{"formula": "α-tristrontium phosphate", "sg": "R-3m", "xc": "a fit to the RPA's screening (on r2SCAN's bands)", "screening wavenumber [Å⁻¹]": 1.47}
{"formula": "TlCaI3", "sg": "Pm-3m", "xc": "a fit to the RPA's screening (on r2SCAN's bands)", "screening wavenumber [Å⁻¹]": 1.11}
{"formula": "NaGe2Cl5", "sg": "C2", "xc": "a fit to the RPA's screening (on r2SCAN's bands)", "screening wavenumber [Å⁻¹]": 1.22}
{"formula": "Hg3S2", "sg": "P3221", "xc": "a fit to the RPA's screening (on r2SCAN's bands)", "screening wavenumber [Å⁻¹]": 1.25}
{"formula": "KNa3H4", "sg": "Pm-3m", "xc": "a fit to the RPA's screening (on r2SCAN's bands)", "screening wavenumber [Å⁻¹]": 1.10}
{"formula": "LiZn2AlS4", "sg": "I-4", "xc": "a fit to the RPA's screening (on r2SCAN's bands)", "screening wavenumber [Å⁻¹]": 1.25}
{"formula": "Na3AuF4", "sg": "P-3m1", "xc": "a fit to the RPA's screening (on r2SCAN's bands)", "screening wavenumber [Å⁻¹]": 1.27}
{"formula": "cesium metaperiodate", "sg": "I4_1/a", "xc": "a fit to the RPA's screening (on r2SCAN's bands)", "screening wavenumber [Å⁻¹]": 1.29}
{"formula": "NaGeB3", "sg": "R-3m", "xc": "a fit to the RPA's screening (on r2SCAN's bands)", "screening wavenumber [Å⁻¹]": 1.28}
{"formula": "thiogallate-type cadmium aluminum selenide", "xc": "a fit to the RPA's screening (on r2SCAN's bands)", "screening wavenumber [Å⁻¹]": 1.18}
{"formula": "Ruddlesden-Popper Sr2HfO4", "sg": "I4/mmm", "xc": "a fit to the RPA's screening (on r2SCAN's bands)", "screening wavenumber [Å⁻¹]": 1.40}
{"formula": "Cs2LiCoCl6", "sg": "P-3m1", "xc": "a fit to the RPA's screening (on r2SCAN's bands)", "screening wavenumber [Å⁻¹]": 1.29}
{"formula": "Cs2SbBrCl4", "sg": "Cm", "xc": "a fit to the RPA's screening (on r2SCAN's bands)", "screening wavenumber [Å⁻¹]": 1.20}
{"formula": "BaLu2O4", "sg": "Cmcm", "xc": "a fit to the RPA's screening (on r2SCAN's bands)", "screening wavenumber [Å⁻¹]": 1.43}
{"formula": "(NH4)2S4", "sg": "P2_12_12", "xc": "a fit to the RPA's screening (on r2SCAN's bands)", "screening wavenumber [Å⁻¹]": 1.16}
{"formula": "magnesium tetrahydroaluminate", "sg": "P2", "xc": "a fit to the RPA's screening (on r2SCAN's bands)", "screening wavenumber [Å⁻¹]": 1.19}